Computed values

Crystal & Symmetry & Theory & Remark & Static εr \\
\hline
PbTi2SnO6 & Amm2 & GGA-PBEsol & doubtful & 37.8 \\